Within r2SCAN, TaPt₃ (No. 59) (at 300 K) is found to have a phonon frequency at which cumulative κ_lat reaches 50% of the total of 79 cm-1 and a phonon frequency at which cumulative κ_lat reaches 90% of the total of 137 cm-1.
Within r2SCAN+rVV10, Ca4As2Se (Fd-3m) (at 600 K) is found to have a phonon frequency at which cumulative κ_lat reaches 50% of the total of 39 cm-1 and a phonon frequency at which cumulative κ_lat reaches 90% of the total of 112 cm-1.
Within r2SCAN+rVV10, ordered Mg₀.₅Cd₀.₅SnP₂ (No. 82) (at 600 K) is found to have a phonon frequency at which cumulative κ_lat reaches 50% of the total of 38 cm-1 and a phonon frequency at which cumulative κ_lat reaches 90% of the total of 79 cm-1.
Within r2SCAN, CuMn₂GeS₄ (No. 121) (at 300 K) is found to have a phonon frequency at which cumulative κ_lat reaches 50% of the total of 46 cm-1 and a phonon frequency at which cumulative κ_lat reaches 90% of the total of 111 cm-1.
Within r2SCAN, Sr₄Ru₄O₁₁ (No. 1) (at 300 K) is found to have a phonon frequency at which cumulative κ_lat reaches 50% of the total of 76 cm-1 and a phonon frequency at which cumulative κ_lat reaches 90% of the total of 548 cm-1.
Within r2SCAN, Li₂CaHfF₈ (No. 82) (at 600 K) is found to have a phonon frequency at which cumulative κ_lat reaches 50% of the total of 50 cm-1 and a phonon frequency at which cumulative κ_lat reaches 90% of the total of 180 cm-1.
Within r2SCAN+rVV10, ordered Mg₀.₂Cd₀.₈Te (No. 160) (at 300 K) is found to have a phonon frequency at which cumulative κ_lat reaches 50% of the total of 23 cm-1 and a phonon frequency at which cumulative κ_lat reaches 90% of the total of 59 cm-1.
Within r2SCAN, Ba₃In₂MoO₉ (No. 71) (at 300 K) is found to have a phonon frequency at which cumulative κ_lat reaches 50% of the total of 64 cm-1 and a phonon frequency at which cumulative κ_lat reaches 90% of the total of 202 cm-1.
Within r2SCAN, BaNd₂O₄ (No. 62) (at 300 K) is found to have a phonon frequency at which cumulative κ_lat reaches 50% of the total of 51 cm-1 and a phonon frequency at which cumulative κ_lat reaches 90% of the total of 133 cm-1.
monoclinic strontium chromate(VI) (at 300 K) was studied in r2SCAN, where its phonon frequency at which cumulative κ_lat reaches 50% of the total equals 48 cm-1 and its phonon frequency at which cumulative κ_lat reaches 90% of the total equals 158 cm-1.
Within r2SCAN+U, Ba2NiIrO6 (Fm-3m) (at 600 K) is found to have a phonon frequency at which cumulative κ_lat reaches 50% of the total of 71 cm-1 and a phonon frequency at which cumulative κ_lat reaches 90% of the total of 159 cm-1.
Within r2SCAN, fluorite thorium(IV) oxide (at 300 K) is found to have a phonon frequency at which cumulative κ_lat reaches 50% of the total of 95 cm-1 and a phonon frequency at which cumulative κ_lat reaches 90% of the total of 331 cm-1.
ZnPtTeO6 (P-31c) (at 300 K) was studied in r2SCAN, where its phonon frequency at which cumulative κ_lat reaches 50% of the total equals 72 cm-1 and its phonon frequency at which cumulative κ_lat reaches 90% of the total equals 179 cm-1.
magnesium monosulfide (No. 160) (at 600 K) was studied in r2SCAN, where its phonon frequency at which cumulative κ_lat reaches 50% of the total equals 96 cm-1 and its phonon frequency at which cumulative κ_lat reaches 90% of the total equals 189 cm-1.
Ba3SeS2 (P-3m1) (at 300 K) was studied in r2SCAN+rVV10, where its phonon frequency at which cumulative κ_lat reaches 50% of the total equals 46 cm-1 and its phonon frequency at which cumulative κ_lat reaches 90% of the total equals 91 cm-1.
Within r2SCAN+U, MgFeCrO4 (Imma) (at 300 K) is found to have a phonon frequency at which cumulative κ_lat reaches 50% of the total of 83 cm-1 and a phonon frequency at which cumulative κ_lat reaches 90% of the total of 182 cm-1.